DFT results

With r2SCAN with spin–orbit coupling, we obtain for p-type conduction in Ba3Bi2Te2S4 in R-3m (remark: The undoped crystal's own electrons and holes change the coefficient by 10 μV/K or more up to 10¹⁸ per cm³ at 300 K, up to 10¹⁹ at 600 K and up to 10²⁰ at 900 K, and the second set's often at heavier doping and lower temperature too. Those values, of which some even have their sign reversed, hang on the gap, and on giving electrons and holes the same relaxation time. r2SCAN usually makes a gap too narrow. HSE06 gives these bands a gap of 0.33 eV) an absolute Seebeck coefficient S(T = 900 K) at doping level N = 1e+18 cm⁻³ of -116 μV K⁻¹, an absolute Seebeck coefficient S(T = 900 K) at doping level N = 1e+19 cm⁻³ of -8 μV K⁻¹, an absolute Seebeck coefficient S(T = 900 K) at doping level N = 1e+20 cm⁻³ of 120 μV K⁻¹ and an absolute Seebeck coefficient S(T = 900 K) at doping level N = 1e+21 cm⁻³ of 34 μV K⁻¹. With HSE06 with spin–orbit coupling, we obtain for conduction electrons in rock-salt PbTe an absolute Seebeck coefficient S(T = 900 K) at doping level N = 1e+18 cm⁻³ of -31 μV K⁻¹, an absolute Seebeck coefficient S(T = 900 K) at doping level N = 1e+19 cm⁻³ of -130 μV K⁻¹ and an absolute Seebeck coefficient S(T = 900 K) at doping level N = 1e+20 cm⁻³ of -123 μV K⁻¹. Calculations on conduction electrons in arcanite (K2SO4) with HSE06 with spin–orbit coupling yield an absolute Seebeck coefficient S(T = 900 K) at doping level N = 1e+18 cm⁻³ of -550 μV K⁻¹, an absolute Seebeck coefficient S(T = 900 K) at doping level N = 1e+19 cm⁻³ of -354 μV K⁻¹ and an absolute Seebeck coefficient S(T = 900 K) at doping level N = 1e+20 cm⁻³ of -169 μV K⁻¹. Calculations on holes in SrZrO3 in Pnma with r2SCAN with spin–orbit coupling yield an absolute Seebeck coefficient S(T = 900 K) at doping level N = 1e+18 cm⁻³ of 903 μV K⁻¹, an absolute Seebeck coefficient S(T = 900 K) at doping level N = 1e+19 cm⁻³ of 705 μV K⁻¹, an absolute Seebeck coefficient S(T = 900 K) at doping level N = 1e+20 cm⁻³ of 507 μV K⁻¹ and an absolute Seebeck coefficient S(T = 900 K) at doping level N = 1e+21 cm⁻³ of 309 μV K⁻¹. Calculations on p-type conduction in BaC2 in C2/c with HSE06 with spin–orbit coupling yield an absolute Seebeck coefficient S(T = 900 K) at doping level N = 1e+18 cm⁻³ of 863 μV K⁻¹, an absolute Seebeck coefficient S(T = 900 K) at doping level N = 1e+19 cm⁻³ of 665 μV K⁻¹, an absolute Seebeck coefficient S(T = 900 K) at doping level N = 1e+20 cm⁻³ of 466 μV K⁻¹ and an absolute Seebeck coefficient S(T = 900 K) at doping level N = 1e+21 cm⁻³ of 268 μV K⁻¹. With r2SCAN with spin–orbit coupling, we obtain for p-type conduction in normal spinel MgAl2O4 an absolute Seebeck coefficient S(T = 900 K) at doping level N = 1e+18 cm⁻³ of 899 μV K⁻¹, an absolute Seebeck coefficient S(T = 900 K) at doping level N = 1e+19 cm⁻³ of 701 μV K⁻¹, an absolute Seebeck coefficient S(T = 900 K) at doping level N = 1e+20 cm⁻³ of 502 μV K⁻¹ and an absolute Seebeck coefficient S(T = 900 K) at doping level N = 1e+21 cm⁻³ of 303 μV K⁻¹. With HSE06 with spin–orbit coupling, we obtain for conduction electrons in BiSiTe3 in P-31m an absolute Seebeck coefficient S(T = 900 K) at doping level N = 1e+18 cm⁻³ of -141 μV K⁻¹, an absolute Seebeck coefficient S(T = 900 K) at doping level N = 1e+19 cm⁻³ of -237 μV K⁻¹ and an absolute Seebeck coefficient S(T = 900 K) at doping level N = 1e+20 cm⁻³ of -142 μV K⁻¹. Calculations on holes in Ca2Sb2O7 in Fd-3m with HSE06 with spin–orbit coupling yield an absolute Seebeck coefficient S(T = 900 K) at doping level N = 1e+18 cm⁻³ of 822 μV K⁻¹, an absolute Seebeck coefficient S(T = 900 K) at doping level N = 1e+19 cm⁻³ of 639 μV K⁻¹, an absolute Seebeck coefficient S(T = 900 K) at doping level N = 1e+20 cm⁻³ of 441 μV K⁻¹ and an absolute Seebeck coefficient S(T = 900 K) at doping level N = 1e+21 cm⁻³ of 241 μV K⁻¹. With r2SCAN with spin–orbit coupling, we obtain for p-type conduction in C2H6KN4O4P in Fdd2 (remark: The holes are so heavy that they may hop rather than move in bands, which the calculation assumes) an absolute Seebeck coefficient S(T = 900 K) at doping level N = 1e+18 cm⁻³ of 831 μV K⁻¹, an absolute Seebeck coefficient S(T = 900 K) at doping level N = 1e+19 cm⁻³ of 632 μV K⁻¹, an absolute Seebeck coefficient S(T = 900 K) at doping level N = 1e+20 cm⁻³ of 434 μV K⁻¹ and an absolute Seebeck coefficient S(T = 900 K) at doping level N = 1e+21 cm⁻³ of 233 μV K⁻¹. Calculations on p-type conduction in CuMg2InS4 in I-42m with r2SCAN with spin–orbit coupling yield an absolute Seebeck coefficient S(T = 900 K) at doping level N = 1e+18 cm⁻³ of 841 μV K⁻¹, an absolute Seebeck coefficient S(T = 900 K) at doping level N = 1e+19 cm⁻³ of 650 μV K⁻¹, an absolute Seebeck coefficient S(T = 900 K) at doping level N = 1e+20 cm⁻³ of 452 μV K⁻¹ and an absolute Seebeck coefficient S(T = 900 K) at doping level N = 1e+21 cm⁻³ of 254 μV K⁻¹. Calculations on conduction electrons in CdZnO2 in Pmn21 with HSE06 with spin–orbit coupling yield an absolute Seebeck coefficient S(T = 900 K) at doping level N = 1e+18 cm⁻³ of -434 μV K⁻¹, an absolute Seebeck coefficient S(T = 900 K) at doping level N = 1e+19 cm⁻³ of -242 μV K⁻¹ and an absolute Seebeck coefficient S(T = 900 K) at doping level N = 1e+20 cm⁻³ of -92 μV K⁻¹. Calculations on p-type conduction in α-NaVO3 in C2/c with r2SCAN with spin–orbit coupling (remark: The holes are so heavy that they may hop rather than move in bands, which the calculation assumes) yield an absolute Seebeck coefficient S(T = 900 K) at doping level N = 1e+18 cm⁻³ of 857 μV K⁻¹, an absolute Seebeck coefficient S(T = 900 K) at doping level N = 1e+19 cm⁻³ of 658 μV K⁻¹, an absolute Seebeck coefficient S(T = 900 K) at doping level N = 1e+20 cm⁻³ of 460 μV K⁻¹ and an absolute Seebeck coefficient S(T = 900 K) at doping level N = 1e+21 cm⁻³ of 263 μV K⁻¹.